First-principles data

BiTa$_7$O$_{19}$ (bismuth tantalum oxide) in P-6c2, hexagonal, p-type carriers | r²SCAN + spin-orbit coupling | Seebeck coefficient α for a doping density of 1e+18/cm³ at 600 K: 752 μV/K | Seebeck coefficient α for a doping density of 1e+19/cm³ at 600 K: 553 μV/K | Seebeck coefficient α for a doping density of 1e+20/cm³ at 600 K: 355 μV/K | Seebeck coefficient α for a doping density of 1e+21/cm³ at 600 K: 158 μV/K
Ba$_2$ZnN$_2$ (barium zinc nitride) in I4/mmm, tetragonal, N$_\text{Zn}$, optimal growth conditions for forming the defect | r²SCAN with HSE06 band edges (remark: further charges may be stable) | formation energy ΔE$_f$ with the Fermi level at the center of the bandgap: 1.13 eV
Sr$_4$Fe$_3$IrSi$_4$ (strontium iron iridium silicide) in Pm, monoclinic, 193Ir nuclear gamma resonance (NGR) spectrum | r²SCAN+rVV10 | iridium quadrupole splitting Δ: 0.89 mm/s | electric field gradient (EFG) V$_{zz}$ at iridium nuclei: 5.46 ×10²¹ V/m² | EFG asymmetry (Ir): 0.57
La6RuIr2Cl3 in C2/m | r²SCAN+rVV10 | electric field gradient (EFG) V$_{zz}$ at iridium nuclei: -22.0 ×10²¹ V/m² | EFG asymmetry (Ir): 0.06
ZrAl8C7 in R-3m | r²SCAN + spin-orbit coupling (remark: The undoped crystal's own electrons and holes change the coefficient by 10 μV/K or more up to 10²⁰ per cm³ at 300 K, up to 10²¹ at 600 K and up to 10²¹ at 900 K, and the second set's often at heavier doping and lower temperature too. Those values, of which some even have their sign reversed, hang on the overlap, and on giving electrons and holes the same relaxation time. r2SCAN can close a real gap. HSE06 gives these bands a gap of 0.30 eV) | σ$_{cc}$/τ at zero doping and T = 300 K: 0.84 ×10¹⁸ per Ω m s | σ$_{cc}$/τ at zero doping and T = 600 K: 0.95 ×10¹⁸ per Ω m s | σ$_{cc}$/τ at zero doping and T = 900 K: 1.2 ×10¹⁸ per Ω m s
Cu3Ag2Au2 in C2/m, 197Au Mössbauer spectrum | DFT (r2SCAN) | gold quadrupole splitting Δ: 0.21 mm/s | electric field gradient (EFG) V$_{zz}$ at gold nuclei: 1.99 ×10²¹ V/m² | EFG asymmetry (Au): 0.12
Bi2Ge3Te6 in R3m | HSE06 + spin-orbit coupling | σ$_{cc}$/τ at zero doping and T = 300 K: 5.3 ×10¹⁸ per Ω m s | σ$_{cc}$/τ at zero doping and T = 600 K: 8.6 ×10¹⁸ per Ω m s | σ$_{cc}$/τ at zero doping and T = 900 K: 11 ×10¹⁸ per Ω m s
TiCo2Pt in P4/mmm | DFT (r2SCAN) | bulk modulus K: 199 GPa
Al5As3Se3 in Pmm2 | DFT (r2SCAN) | square root of the a-axis mean-square displacement of Se at 298 K: 0.114 angstrom | rms displacement of Se along the b axis at 298 K: 0.097 angstrom | rms vibrational amplitude of selenium in the c direction at 298 K: 0.101 angstrom
PtP2O7 in P21/c | r²SCAN + spin-orbit coupling | σ/τ (undoped, 900 K): 3.9e-05 ×10¹⁸ per Ω m s
intermetallic Lu$_2$CoAl$_3$ in P6$_3$/mmc, hexagonal | r²SCAN + spin-orbit coupling | orbital magnetic moment of lutetium with spins along [120]: -0.006 μ_B
Ba2MgPtO6 in Fm-3m | DFT (r2SCAN) | stiffness constant D in the magnon dispersion E = Dq²: 299 meV Å² | micromagnetic exchange constant: 1.8 pJ/m
Fe7Ge4 in P-6m2 | r²SCAN + spin-orbit coupling | magnetocrystalline anisotropy coefficient: -0.28 MJ/m³ | magnetocrystalline anisotropy (MCA): -0.036 meV per magnetic atom
intermetallic BaYGa in Cmcm, orthorhombic | r²SCAN+rVV10 | magnetic moment: 0.0 μB per atom
TiN (001)/ZnAl$_2$O$_4$ (001) | r²SCAN+rVV10 (remark: this method failed a lab check: a work of adhesion's change between two substrates) | contact angle: 55 deg
SrY$_2$O$_4$ (strontium yttrium oxide) in Fd-3m, cubic, substitutional vanadium on the yttrium site, optimal growth conditions for forming the defect | r²SCAN with HSE06 band edges | formation energy E$_f$ of the defect with charge +2 for a Fermi level at the top of the valence band: -4.05 eV | formation energy E$_f$ of the defect with charge +1 for a Fermi level at the top of the valence band: -1.83 eV | formation energy E$_f$ of the defect with charge 0 for a Fermi level at the top of the valence band: 1.25 eV | formation energy E$_f$ of the defect with charge -1 for a Fermi level at the top of the valence band: 5.37 eV
Cu$_3$VSe$_4$ (copper vanadium selenide) in P-43m, cubic, free carriers (electrons) | HSE06 + spin-orbit coupling | Seebeck coefficient α for a doping density of 1e+18/cm³ at 900 K: -834 μV/K | Seebeck coefficient α for a doping density of 1e+19/cm³ at 900 K: -638 μV/K | Seebeck coefficient α for a doping density of 1e+20/cm³ at 900 K: -440 μV/K | Seebeck coefficient α for a doping density of 1e+21/cm³ at 900 K: -246 μV/K
intermetallic Y$_2$TaIr$_3$ in P6$_3$/mmc, hexagonal | DFT (r2SCAN) | electric field gradient (EFG) V$_{zz}$ at iridium nuclei: 16.0 ×10²¹ V/m² | EFG asymmetry (Ir): 0.67 | magnitude of the Ir quadrupole coupling constant: 315 MHz | highest zero-field quadrupole resonance frequency of the Ir nuclei: 169 MHz
rutile O$_2$Ti in P4$_2$/mnm, tetragonal, with r2SCAN cell and atomic positions | G₀W₀@HSE06 | calculated direct band gap: 3.61 eV; vs experiment: smallest direct gap 3.2 eV (rutile)
Ag$_2$NpBr$_6$ (silver neptunium bromide) in P-31m, trigonal | r²SCAN+rVV10 | calculated direct band gap: 1.16 eV
BiGaS$_3$ (bismuth gallium sulfide) in Ama2, orthorhombic | HSE06 + spin-orbit coupling | Seebeck coefficient α at 900 K without doping: -364 μV/K
SrAu6Al in R-3m, 197Au Mössbauer spectrum | DFT (r2SCAN) | gold quadrupole splitting Δ: -1.42 mm/s | electric field gradient (EFG) V$_{zz}$ at gold nuclei: -12.9 ×10²¹ V/m² | EFG asymmetry (Au): 0.44
rhombohedral perovskite AlLaO$_3$, (Sr$_\text{La}$ + N$_\text{O}$) complex | hybrid DFT (HSE06) | metastable transition level (4+/3+) above E$_v$: 0.34 eV | metastable transition level (4+/3+) below E$_c$: 5.12 eV | metastable acceptor level (0/1-) above E$_v$: 1.49 eV | metastable acceptor level (0/1-) below E$_c$: 3.97 eV
intermetallic BaIr$_2$In$_3$ in Cmcm, orthorhombic | DFT (r2SCAN) | magnitude of the Ir quadrupole coupling constant: 362 MHz | highest zero-field quadrupole resonance frequency of the Ir nuclei: 181 MHz